When beta-InSe (-4.5% biaxial strain in (0001), no Poisson relaxation) is calculated with PBE+D3(BJ), the m_e* is 0.10 m_0. As measured, unstrained InSe (phase not stated) has an electron mass of 0.143 m_e.
We ran WC on In2AlN3 (space group P-3m1) (at 8 GPa) and found that its m_e* is 0.16 m_0.
We ran DFT (PBEsol) on cubic perovskite KZnF3 and found that its m_e* is 0.44 m_0.
We ran DFT (LDA) on La2YAlO6 (space group C2/m, No. 12) and found that its m_e* is 1.20 m_0.
We ran GFN1-xTB (tight binding) on a two-dimensional structure of WMoS4 and found that its m_e* is 0.50 m_0.
When KLiZrS3 (space group Cmcm, No. 63) is calculated with DFT (PBE), the m_e* is 0.60 m_0.
When Ag2O3 (space group Fdd2, No. 43) (-1.5% [001] uniaxial strain, lateral dimensions fixed) is calculated with DFT (PBE), the m_e* is 0.87 m_0.
We ran mBJ on SrPbTiSnO6 (space group P4_2/mmc, No. 131) and found that its m_e* is 0.40 m_0.